Simulation summary

At the DFT-HSE06 level, HfV3P2 in I4mm, no. 107 shows a softest optical mode frequency at q = 0 (negative if unstable) of 119.1 1/cm.